Computed values

According to N12, Cd1 O5 Zn4 (space group I-4, tetragonal) has an orientationally averaged effective hole mass (harmonic average) of 0.432 m_e and a median optical transition energy of 6.014 eV.